First-principles data

Compound	Space group	Case	Theory	Result
MgCdHg2Se4	I-42m	+1% biaxial strain in the (110) plane	PBEsol	atomic volume 28.3 Å3/atom
tetragonal PbMn4Sc4Si3	#107	↑↓↑↓ spin stacking of (110) planes	r²SCAN	magnetic moment per atom 0.00 μ_B/atom